Computed values

half-Heusler InLiSn (space group No. 216) by r2SCAN+rVV10 → density ρ 5.34 g cm⁻³, E_compound − E_competing phases -56 meV atom⁻¹, cohesive energy E_c 2.87 eV atom⁻¹